When an unsupported (001) nanosheet comprising 6 cationic layers of m-ZrO2 (P21/c) (2×1 cell, bare, doped with 2 Dy for Zr and 1 O vacancy per 54 Å² cell, dopants in the second cation layer) is calculated with PBEsol on r²SCAN+rVV10 geometries (remark: the same calculation in r2SCAN+rVV10 missed its lab check; includes a lasting rearrangement of the host; includes the doped film's leaving its phase with the dopants in the middle), the E(Dy at site) − E(Dy at mid-film), negative if favorable is -0.222 eV per Dy.